formula  space group  system  theory  remark  isotropic ¹¹B hyperfine coupling a [MHz]  axial ¹¹B hyperfine coupling b (A∥ = a + 2b) [MHz]
h-boron nitride  P63/mmc  (O_N–O_N) defect complex, at the measured lattice, charge -1, spin 1/2, about C1 symmetry, nucleus: B with 1 O at 1.40 Å and 2 N at 1.46 to 1.50 Å, 2.14 Å from the atom with the most spin  r²SCAN on HSE06 geometries  in a test radical the isotropic part was over 25% off the all-electron value  10.2  6.92